intermetallic SrPd$_{2}$Zn$_{4}$ (space group P4$_{2}$/mnm, tetragonal)
functional: r²SCAN
bulk modulus: 89 GPa

C4H12O10Sr (space group P-1)
functional: r2SCAN+rVV10
bulk modulus: 31 GPa

layered perovskite K2ZnF4
functional: r²SCAN
bulk modulus: 53 GPa

intermetallic Y$_{3}$Ga$_{4}$Al$_{2}$ (space group C2/m, monoclinic)
functional: r²SCAN
bulk modulus: 78 GPa

intermetallic ZrIrPdIn (space group F-43m, cubic)
functional: r²SCAN
bulk modulus: 179 GPa

TaMo2Si6 (space group C222)
functional: r²SCAN
bulk modulus: 212 GPa

Ca$_{5}$B$_{3}$N$_{6}$ (space group Im-3m, cubic)
functional: r²SCAN
bulk modulus: 96 GPa

Ru3Ir5 (space group I-4m2)
functional: r²SCAN
bulk modulus: 364 GPa